Computed values

formula & case & theory & remark & isotropic component of the tin-119 hyperfine tensor [MHz] & anisotropic part (A∥ − a)/2 of the ¹¹⁹Sn hyperfine interaction [MHz] \\
\hline
tetragonal rutile SnO2 & point defect Ca_Sn, charge +1, spin 3/2, about Cs symmetry, nucleus: Sn with 6 O at 2.00 to 2.13 Å, 2.13 Å from the atom with the most spin & r²SCAN on HSE06 geometries & the ground state is unsure; the isotropic part lacks core polarization & 53.0 & 1.55 \\